DFT results

PBEsol gives Mg2ZnO3 (No. 164) (-3% axial strain along [0001] at fixed cross-section) a lowest q = 0 optical phonon frequency ν_opt (minus sign if imaginary) of 158.9 cm^-1. PET-MAD-S 1.6+D3(BJ) (machine-learned potential) gives AsSbSeTe2 (No. 160) a lowest q = 0 optical phonon frequency ν_opt (minus sign if imaginary) of 44.18 cm^-1.